{"formula": "melt-quenched amorphous Hf0.42Ti0.31Al0.15Zr0.12O1.925", "xc": "r²SCAN+rVV10", "remark": "a learned potential made the glass", "harmonic c_V at 100 K [J g⁻¹ K⁻¹]": 0.149, "harmonic c_V at 150 K [J g⁻¹ K⁻¹]": 0.234, "harmonic c_V at 200 K [J g⁻¹ K⁻¹]": 0.302, "harmonic c_V at 250 K [J g⁻¹ K⁻¹]": 0.355, "harmonic c_V at 300 K [J g⁻¹ K⁻¹]": 0.393, "harmonic c_V at 400 K [J g⁻¹ K⁻¹]": 0.444}
{"formula": "melt-quenched amorphous Hf0.54La0.46O1.77", "xc": "r²SCAN+rVV10", "remark": "a learned potential made the glass", "harmonic c_V at 500 K [J g⁻¹ K⁻¹]": 0.335, "harmonic c_V at 600 K [J g⁻¹ K⁻¹]": 0.344}